First-principles data

DFT (r2SCAN) run on TaRhNi4 (F-43m), -0.75% biaxial strain in the (001) plane finished: mean density of states in a window of roughly ±0.2 eV centred on E_F = 1.018 states/eV per atom, strain energy = 1.877 meV/atom, avg. in-plane stress (+ = tension) = -3.464 GPa
WC run on TiIrBi (F-43m) finished: minimum optical phonon frequency ω_min at the Γ point (imaginary modes negative) = 164.1 1/cm
DFT (PBEsol) run on Ta3Ir (Pm-3n) finished: minimum optical phonon frequency ω_min at the Γ point (imaginary modes negative) = 94.74 1/cm, electron-phonon interaction constant lambda = 0.252, electron mean free path at 300 K = 8.872 nm
DFT (PBEsol) run on Ir2SnGeTe8 (P-1) finished: mean atomic volume = 26 Å³/atom
SevenNet-0 (machine-learned potential) run on GaPOS3 (P1), +2.4% uniaxial strain along [001] finished: strain energy = 1.035 meV/atom, uniaxial stress (+ tensile, − compressive) = 0.636 GPa
DD-r²SCANH run on Be6S5O (P31m), +1.6% biaxial strain in the (0001) plane finished: computed E_g^dir = 5.683 eV
DFT (LDA) run on Sr2IrPtCN (F222) (remark: doubtful: the cell and its end members may not have kept one structure) finished: alloy formation enthalpy from the Pmmm parent compounds Sr2IrPtN2 and Sr2IrPtC2 = -47.66 meV/atom
DFT (r2SCAN) run on LaYV2O8 (I-4) finished: hole effective mass (harmonic mean over directions) = 2.299 m0, highest zone-center phonon frequency of the computed cell = 848.3 1/cm, alloy formation enthalpy from the I41/a parent compounds YVO4 and LaVO4 = 13.08 meV/atom